With HSE06 on r2SCAN geometries, we obtain for a Ga atom (bonded to 5 O; 3.84 Å from the defect) at an O vacancy (charge +2; the missing O was bonded to 2 In and 1 Zn; nearest metals Zn at 2.0 Å, In at 2.1 Å, In at 2.3 Å, Zn at 2.7 Å and Zn at 3.1 Å) in amorphous InGaZnO4 (remark: such values missed their lab check; a learned potential made the glass; the sign means little, as η is near 1) a ⁷¹Ga quadrupolar coupling constant C_Q of 19.1 MHz.